Calculations on CuNi6Mo (No. 123) with r²SCAN yield a distance between the nearest nickel and copper atoms of 2.49 Å, a smallest nickel–nickel separation d_min of 2.49 Å and a distance between the nearest molybdenum and nickel atoms of 2.50 Å.
With r²SCAN, we obtain for PdFrH2 (No. 63) a distance between the nearest palladium and hydrogen atoms of 1.74 Å and a distance between the nearest francium and hydrogen atoms of 3.23 Å.
Calculations on Mg3Pd4In (I4/mmm) with r²SCAN yield a distance between the nearest magnesium and palladium atoms of 2.74 Å and a distance between the nearest palladium and indium atoms of 2.77 Å.
With r²SCAN+rVV10, we obtain for Ra5SiI5 (C2/m) a distance between the nearest radium and silicon atoms of 3.29 Å and a distance between the nearest radium and iodine atoms of 3.57 Å.
With r²SCAN+rVV10, we obtain for MnRbSbTe3 (No. 11) a distance between the nearest manganese and tellurium atoms of 2.71 Å, a distance between the nearest antimony and tellurium atoms of 2.86 Å and a distance between the nearest rubidium and tellurium atoms of 3.68 Å.
Calculations on Zn8Pd3Sr3 (No. 71) with r²SCAN yield a distance between the nearest palladium and zinc atoms of 2.59 Å, a distance between the nearest strontium and palladium atoms of 3.14 Å and a distance between the nearest strontium and zinc atoms of 3.14 Å.
Calculations on inverse perovskite SrLiH3 with r²SCAN yield a distance between the nearest lithium and hydrogen atoms of 1.90 Å and a distance between the nearest strontium and hydrogen atoms of 2.68 Å.
Calculations on Sc6IrBi2 (P-62m) with r²SCAN yield a distance between the nearest scandium and iridium atoms of 2.71 Å and a distance between the nearest scandium and bismuth atoms of 3.06 Å.
Calculations on Bi2Au2Ca (No. 11) with r²SCAN+rVV10 yield a distance between the nearest gold and bismuth atoms of 2.75 Å and a distance between the nearest calcium and gold atoms of 2.95 Å.
With r²SCAN, we obtain for Ga8Ag2Mg (No. 12) a smallest gallium–gallium separation d_min of 2.63 Å, a distance between the nearest silver and gallium atoms of 2.67 Å and a distance between the nearest magnesium and silver atoms of 2.71 Å.
With r²SCAN, we obtain for TlCu2InS4 (I-4) a distance between the nearest copper and sulfur atoms of 2.30 Å, a distance between the nearest indium and sulfur atoms of 2.50 Å and a distance between the nearest thallium and sulfur atoms of 2.59 Å.
With r²SCAN, we obtain for LaCa4S5 (No. 139) a distance between the nearest calcium and sulfur atoms of 2.83 Å and a distance between the nearest lanthanum and sulfur atoms of 2.87 Å.
With r²SCAN, we obtain for MgCu2In (P63/mmc) a smallest copper–copper separation d_min of 2.51 Å, a distance between the nearest copper and indium atoms of 2.63 Å and a distance between the nearest magnesium and copper atoms of 2.73 Å.
With r²SCAN+rVV10, we obtain for C4H12N10O8 (No. 2) a distance between the nearest hydrogen and oxygen atoms of 0.97 Å, a distance between the nearest hydrogen and nitrogen atoms of 1.02 Å, a distance between the nearest oxygen and nitrogen atoms of 1.22 Å, a distance between the nearest carbon and nitrogen atoms of 1.33 Å and a smallest nitrogen–nitrogen separation d_min of 1.33 Å.
With r²SCAN+rVV10, we obtain for GdLiCs2At6 (No. 225) a distance between the nearest lithium and astatine atoms of 3.01 Å, a distance between the nearest gadolinium and astatine atoms of 3.11 Å and a distance between the nearest cesium and astatine atoms of 4.32 Å.
With r²SCAN, we obtain for Mo3V (No. 225) a smallest molybdenum–molybdenum separation d_min of 2.69 Å and a distance between the nearest vanadium and molybdenum atoms of 2.69 Å.